Calculated properties

MoCl5 adsorbed on a full inhibitor layer of acetic acid (bound by AcOH + OH* → C2H3O2* + H2O; 3.4 per nm²), less one molecule per cell, on a-SiO2 slab with 4.1 surface OH per nm² (1.45 nm² cell) was studied in transition-state theory on r2SCAN+rVV10 (remark: not checked against measurements; one patch of a glass that a learned potential made; the slab has a lower form; with estimated vibrations), where its Arrhenius Ea for molecular desorption at 400 °C equals 1.13 eV, its log10 of the prefactor of molecular desorption in s⁻¹ at 400 °C equals 17.7, its log10 of the molecular desorption rate constant in s⁻¹ at 250 °C equals 6.8, its log10 of the molecular desorption rate constant in s⁻¹ at 400 °C equals 9.3 and its log10 of the molecular desorption rate constant in s⁻¹ at 550 °C equals 10.8.